crystal  system  functional  remark  result
c-Si  (C_i + Bi_Si) complex, spin state with total moment 1 μB for defect charge 0 and 0 μB for defect charge -1  HSE06  such values missed their lab check  emission FWHM at 0 K for electron capture in charge state 0 0.12 eV; emission bandwidth at 0 K for hole capture by a center of charge -1 0.12 eV
amorphous Ga-Zn oxide (Ga:Zn = 1:1)  O atom (bonded to 2 Ga and 1 Zn; 3.04 Å from the defect) at an O vacancy (charge 0; the missing O was bonded to 1 Ga and 2 Zn; nearest metals Ga at 1.5 Å, Zn at 1.6 Å, Zn at 1.8 Å, Zn at 2.9 Å and Zn at 3.8 Å)  LAK on r2SCAN geometries  such values missed their lab check; a learned potential made the glass  nuclear quadrupole coupling constant C_Q of ¹⁷O 4.61 MHz
sphalerite-type ZnS(110) with one H2S for each top-layer Zn, one third of them dissociated into SH and H  surface Zn atom (bonded to 3 S, and to Br of the adsorbate; 2.0 Å below the adsorbate-free surface's top heavy atom) beside reacted HBr (split into Br (on Zn) and H (on S)), at a coverage of 0.82/nm²  PBEsol ΔSCF on r2SCAN+rVV10 geometries  its lab check passed, but had no case like this; the surface is metastable, as it has a lower form; other products may be lower  Zn 2p3/2 binding energy shift relative to the substrate peak -0.11 eV
amorphous In-Ga-Zn oxide (In:Ga:Zn = 2:1:3)  Zn atom (bonded to 5 O; 3.26 Å from the defect) at an O vacancy holding one H (charge -1; as H on metal; the missing O was bonded to 2 In and 1 Ga; nearest metals Ga at 2.0 Å, In at 2.4 Å, In at 2.4 Å, Zn at 3.1 Å and Ga at 3.1 Å)  r²SCAN  not checked against measurements; a learned potential made the glass; it may ionize in a larger cell; metals trap two of the electrons, and in HSE06 such forms are almost never as stable as charge +1; includes a lasting rearrangement of the glass; without the cell's charged background, about 0.2 eV higher per unit of positive charge; with the core hole its sign may differ  initial-state Zn 1s core-level binding energy shift relative to the Zn average in the defect-free film -0.44 eV; ΔE_B(Zn 1s, initial state) with respect to the same site in the defect-free cell 0.13 eV